{"formula": "Mg4Pd2GaAl", "sg": "No. 187", "case": "(11-20) facet, film thickness 8.8 Å", "xc": "BEEF-vdW", "calculated band gap [eV]": 0.0}
{"formula": "BaPbVO4", "sg": "No. 63", "xc": "r2SCAN+rVV10", "remark": "doubtful: it includes the strain energy of another functional's geometry", "energy of mixing from Ba2VO4 and Pb2VO4 in the I4/mmm structure [meV/atom]": 2.823}
{"formula": "ordered Ta0.25Nb0.75Co", "sg": "No. 6", "xc": "r²SCAN", "density [g/cm³]": 10.20, "mean distance to the nearest neighbour [Å]": 2.528, "mean distance from Ta to its 7 nearest neighbours [Å]": 2.569, "mean distance from Nb to its 7 nearest neighbours [Å]": 2.574}
{"formula": "SrLa2ZrO6", "sg": "No. 146", "case": "Zr-site vanadium, sublattice concentration 1/4", "xc": "MS1", "remark": "doubtful: it includes the strain energy of another functional's geometry", "substitution energy [eV]": 3.6}
{"formula": "γ-trititanium pentoxide", "case": "Ru_{Ti} (site 2 of 2), sublattice concentration 1/12", "xc": "GAM", "density of states within about 0.4 eV of the Fermi level [states/eV per atom]": 0.565, "spin polarisation near the Fermi level [%]": 65.67, "net spin moment of the cell [μB]": 5.939, "largest spin moment on one atom [μB]": 0.635}
{"formula": "NbRuCo", "case": "(11-20) thin film, with a thickness of about 8 Å", "xc": "optPBE-vdW", "work function [eV]": 4.8}
{"formula": "LaScAl2", "sg": "P4/mmm", "case": "(110) surface, 5.0 Å film", "xc": "LDA", "work function [eV]": 3.1}
{"formula": "ordered Ga0.4Al0.6P", "sg": "No. 5", "case": "Ge_{Al} (site 2 of 2), sublattice concentration 1/9", "xc": "r²SCAN", "lattice constant a [Å]": 12.21, "lattice constant b [Å]": 5.470, "lattice constant c [Å]": 8.654, "mean distance from the doped site to its 4 nearest neighbours [Å]": 2.392, "change in volume per atom [%]": 0.045}